| Formula | lab value | Theory | Single-crystal elastic constant C33 [GPa] | Single-crystal elastic constant C44 [GPa] | Isotropic Poisson ratio (VRH) | Aggregate compressional wave velocity V_P [km s⁻¹] | Polycrystalline transverse sound velocity [km s⁻¹] | Debye temperature from elastic constants [K] |
|---|---|---|---|---|---|---|---|---|
| hexagonal lanthanum sesquioxide | Debye temperature = 433 K | GGA-PBEsol | 133.8 | 64.57 | 0.342 | 5.193 | 2.547 | 337.9 |